{"compound": "bismuth indium sulfide BiInS2", "space_group": "No. 11", "system": "(1 0 0) facet", "method": "RPBE", "remark": "relaxed again to a volume 10% larger than its try's", "Ead of H using RPBE [eV]": 0.47}